Calculated properties

PBEsol gives C₄HfNb₃ (space group Pmmn) a formation energy of -0.6 eV/atom.
PBE gives PtScTaZn (space group P4mm) a formation energy of -0.5 eV/atom.